Compound	Symmetry	Case	Method	Remark	Formation enthalpy [eV]
Y3PdZn3Ge2	P31m	neutral Y vacancy, 54-atom cell, from the pure elements	PET-OMat-S (machine-learned potential)	-	3.18
ScZn₂Ge	P4/mmm	neutral Sc on the Ge site (ScGe), pure-element reservoirs, 32-atom supercell	r2SCAN	-	1.71
Ba₂Pd₄Zn₃Ga	P4̄m2	neutral Zn on the Pd site (ZnPd) (site 3 of 3), pure-element reservoirs, 30-atom supercell	r2SCAN+SOC	doubtful: it includes the strain energy of another functional's geometry	1.05
CaLa₃Pd₁₂	P4/mmm	neutral B interstitial (Bᵢ), pure-element reservoirs, 32-atom supercell	r2SCAN	-	-1.14
In₃Ga₄Sb₇	P1	neutral missing Sb atom (VSb) (site 7 of 7), pure-element reservoirs, 28-atom supercell	PBEsol	-	2.42
WMo₈	I4/mmm	neutral missing Mo atom (VMo) (next to 8 Mo), 27-atom supercell, W-rich conditions	PBEsol	doubtful	3.13
Fe3CoPd2Ni6	Pm	neutral Co-on-Pd antisite (next to 4 Fe, 6 Ni and 2 Pd), 24-atom cell, from the pure elements	PBEsol	-	0.10
HfZr₂PtTe₈	P3m1	neutral missing Zr atom (VZr) (site 1 of 2), pure-element reservoirs, 36-atom supercell	r2SCAN+D3(BJ)+SOC	doubtful: it includes the strain energy of another functional's geometry	4.93
Ge₆SiC	R3m	neutral missing Si atom (VSi), pure-element reservoirs, 32-atom supercell	LDA	doubtful: it includes the strain energy of another functional's geometry	3.06
Mg₂PbSnSe₄	Pmm2	neutral Sn on the Mg site (SnMg) (site 1 of 2), pure-element reservoirs, 32-atom supercell	r2SCAN+SOC	doubtful: it includes the strain energy of another functional's geometry	2.11
HfGe₃Si₂N₈	R3m	neutral missing N atom (VN) (next to 2 Ge and 2 Si), pure-element reservoirs, 28-atom supercell	BEEF-vdW	doubtful: it includes the strain energy of another functional's geometry	3.04
Pt₉Pd₂Sb	P4/mmm	neutral missing Pt atom (VPt) (site 2 of 4), pure-element reservoirs, 24-atom supercell	PBEsol	-	1.11
Zr₃Nb₂N₅	C2/m	neutral Nb on the Zr site (NbZr) (site 1 of 2), pure-element reservoirs, 30-atom supercell	rev-vdW-DF2	doubtful: it includes the strain energy of another functional's geometry	1.63
Ga₅AlPSb₅	P1	neutral Al on the Sb site (AlSb) (site 3 of 5), pure-element reservoirs, 24-atom supercell	rVV10	doubtful: it includes the strain energy of another functional's geometry	1.20
ScIn₂AlO₆	R3	neutral In on the Al site (InAl), pure-element reservoirs, 40-atom supercell	r2SCAN	-	4.10
Mo₄SSe₂Te₅	P3m1	neutral F interstitial (Fᵢ), pure-element reservoirs, 36-atom supercell	r2SCAN+rVV10	-	-0.77
AuSbOS	P2₁	neutral missing S atom (VS) (3-fold site), pure-element reservoirs, 32-atom supercell	TM	doubtful: it includes the strain energy of another functional's geometry	0.81
Ti₂Sn₂SSe₇	P3m1	neutral missing Sn atom (VSn) (site 1 of 2), pure-element reservoirs, 36-atom supercell	OFR2	doubtful: it includes the strain energy of another functional's geometry	4.31
Ba₂MgZn₃Al₄	P4̄m2	neutral Al self-interstitial (Alᵢ), pure-element reservoirs, 30-atom supercell	SevenNet-l3i5 (machine-learned potential)	-	0.44
Hf₃NbV₈	Cm	neutral missing Hf atom (Va_Hf) (next to 3 Hf, 1 Nb and 12 V), pure-element reservoirs, 36-atom supercell	HSE06	doubtful: it includes the strain energy of another functional's geometry	2.84
Co₂Al₃	I4/mmm	neutral missing Al atom (VAl) (next to 9 Al and 5 Co), 25-atom supercell, Al-rich conditions	rMS-RPBEl	doubtful: it includes the strain energy of another functional's geometry	1.99
Cs₃ClBr₂	P3̄m1	neutral missing Cs atom (VCs) (next to 3 Br and 3 Cl), pure-element reservoirs, 24-atom supercell	PBEsol	-	4.96
Zr2TiRuN4	P21/m	neutral N vacancy (next to 3 Ti and 3 Zr), 32-atom cell, from the pure elements	PBEsol	-	3.43
Rh4ZnGe2	P4/mmm	neutral N interstitial, 28-atom cell, from the pure elements	PBEsol	-	2.25
Cd2HgZnS4	I-4	neutral Hg vacancy, 32-atom cell, from the pure elements	PET-OMat-S (machine-learned potential)	-	2.73
ScZn₃GaO₆	R3m	neutral missing O atom (VO) (site 3 of 6), pure-element reservoirs, 33-atom supercell	LDA	doubtful: it includes the strain energy of another functional's geometry	4.79
TiMo3Se2Te6	P3m1	neutral Se vacancy (next to 3 Ti), 36-atom cell, from the pure elements	HSE06	doubtful: it includes the strain energy of another functional's geometry	1.19
Pd₉Ag₂Sn	P4/mmm	neutral Sn on the Ag site (SnAg), pure-element reservoirs, 24-atom supercell	SevenNet-l3i5 (machine-learned potential)	-	-2.17
SrIn₅	P6/mmm	neutral missing Sr atom (VSr), 36-atom supercell, Sr-rich conditions	r2SCAN+rVV10	doubtful	2.31
Y₃NiIn₃Si₂	P31m	neutral missing Y atom (VY), pure-element reservoirs, 27-atom supercell	PET-OMAD-S (machine-learned potential)	-	2.95
LiLa₂FeO₆	R3̄	neutral missing Fe atom (VFe), pure-element reservoirs, 40-atom supercell	PBEsol	not the ground state	10.63
Ta2O5	Pbam	neutral O vacancy (site 3 of 3), 28-atom cell, O-rich	PBEsol	-	6.38